First-principles data

RPBE//rev-vdW-DF2 predicts that the HCOOH* → HCO* + OH* step on acac-precovered Ir(211) (1.6 acac nm⁻²) (1.82 nm² cell, acac: acetylacetonate) (remark: not checked against measurements; the layer rearranges into a lower form than its reference; the layer has a lower arrangement that the search missed; the search may have missed a lower arrangement of the layer) has a reaction energy (each species adsorbed separately) of -0.82 eV. r2SCAN+rVV10//rev-vdW-DF2 predicts that the reaction iPr-amd* → CH3CH(CH3)NCCH3* + CH3CH(CH3)N* on Al-terminated NiAl(100) (iPr-amd: N,N'-diisopropylacetamidinate) (remark: not checked against measurements) has a reaction energy (each species adsorbed separately) of -0.46 eV. RPBE//rev-vdW-DF2 gives the reaction Cu(P(CH3)3)* → Cu* + P(CH3)3* on Al/Cu-terminated θ-CuAl2(101) (remark: this method puts whole depositions too far uphill) a reaction energy (each species adsorbed separately) of 0.29 eV. optB88-vdW//rev-vdW-DF2 predicts that the reaction Al(dmap)* → Al* + dmap* on Al/Cu-terminated η2-CuAl(001) (axes b < c < a) (dmap: 1-dimethylamino-2-propoxide) (remark: this method puts whole depositions too far uphill) has a reaction energy (each species adsorbed separately) of 0.20 eV. optB88-vdW//rev-vdW-DF2 predicts that the reaction Al(CH3CH(CH2)CH3)2* + RuF5* → Al(CH3CH(CH2)CH3)2F* + RuF4* on Al-terminated RuAl(100) (remark: this method puts whole depositions too far uphill) has a reaction energy (each species adsorbed separately) of -2.63 eV. r2SCAN+rVV10//rev-vdW-DF2 gives the reaction Zr(N(CH3)2)3(Cp)* + H* → Zr(N(CH3)2)3* + CpH* on Al-terminated D023-ZrAl3(110) (remark: this method puts whole depositions too far uphill) a reaction energy (each species adsorbed separately) of -0.40 eV. rev-vdW-DF2//r2SCAN+rVV10 gives the reaction OH* + H2O2 → OOH* + H2O (surface group's replacement) on monoclinic HfO2(-111) hydroxylated to 2.3 terminal OH/nm² and 2.3 bridging OH/nm² (slab area 1.31 nm² per cell) (remark: not checked against measurements; the reference surface relaxed to a lower form; the surface rearranged as it relaxed) a reaction energy (from the separated reactants to the separated products) of -0.22 eV, a reaction energy (from the separated reactants to the separated products, at the best site found) of -0.38 eV, a reaction energy (from the separated reactants to the adsorbed products, before desorption) of -1.21 eV and a desorption energy of the gaseous product of 0.99 eV. rev-vdW-DF2 gives the reaction Ti(N(CH3)2)2Cl2* → Ti(N(CH3)2)Cl2* + N(CH3)2* on Si/Ti-terminated C54-TiSi2(131) (axes a < b < c) (remark: this method puts whole depositions too far uphill) a reaction energy (each species adsorbed separately) of -0.84 eV. RPBE//rev-vdW-DF2 gives the reaction Ni(C2H5)Cl* → Ni(C2H4)Cl* + H* on Al-terminated Ni2Al3(10-11) (remark: this method puts whole depositions too far uphill; a bond is so stretched that an adsorbate may be little more than its pieces) a reaction energy (each species adsorbed separately) of -0.06 eV. optB88-vdW//rev-vdW-DF2 predicts that splitting of SiCl3CH3* into CH3* + SiCl3* on the mixed cobalt/silicon-terminated CoSi2(110) surface (remark: not checked against measurements) has a reaction energy (each species adsorbed separately) of -0.36 eV. RPBE//rev-vdW-DF2 gives the fragmentation of surface-bound Rh(cyclo[CCHCHCHCH])(cod) into Rh(cod) and cyclo[CCHCHCHCH] adsorbates on rhodium (100) (cod: 1,5-cyclooctadiene) (remark: this method puts whole depositions too far uphill; an adsorbate's ring lies on the surface, and has nearly left its metal) a reaction energy (each species adsorbed separately) of 0.07 eV. rev-vdW-DF2 gives CH3CH2OH* → CH3CH2O* + H* on Ru(0001) precovered with 9.8 O/nm² (cell cross-section 1.02 nm^2) (remark: not checked against measurements) a reaction energy (each species adsorbed separately) of 0.37 eV. r2SCAN+rVV10//rev-vdW-DF2 predicts that the Si2H6* → 2 SiH3* step on Mo(321) bearing an adlayer of 3.6 N(CH3)2/nm² (cell cross-section 1.11 nm^2) (remark: not checked against measurements; an adsorbed state may be short-lived; only a state on top of the layer, and a chemisorbed one may have been missed; it may split as it lands) has a reaction energy (each species adsorbed separately) of -3.69 eV. HSE06-D3(BJ)//r2SCAN+rVV10 gives the reaction CH3* + H* → CH4(g) (recombinative desorption) at two bonded surface atoms (In-CH3 and P-H) on otherwise clean InP(111)A-2x2 (periodic surface cell, 1.80 nm²) (remark: not checked against measurements) a reaction energy (to the separated products) of -0.25 eV, a reaction energy (to the adsorbed products, before desorption) of -0.42 eV and a desorption energy of the gaseous product of 0.17 eV. optB88-vdW//rev-vdW-DF2 gives the surface reaction CHCHCCHCHCHC(a) → CHCCHCHCHC(a) + CH(a) on NiSi(010) terminated by both Ni and Si atoms (cell with b < a < c) (remark: not checked against measurements; the surface itself rearranges) a reaction energy (each species adsorbed separately) of 0.39 eV. r2SCAN+rVV10//rev-vdW-DF2 predicts that the reaction MoCp2* → Mo(Cp)* + (Cp)* on Mo/Si-terminated tetragonal MoSi2(110) (remark: this method puts whole depositions too far uphill) has a reaction energy (each species adsorbed separately) of 0.05 eV.